cubic BaCoIn<sub>3</sub> [Pm-3m, #221] / r²SCAN / average volume per atom: 25.8 Å3/atom
orthorhombic Ti<sub>8</sub>IrSn<sub>2</sub> [Immm, #71] / r²SCAN / average volume per atom: 17.8 Å3/atom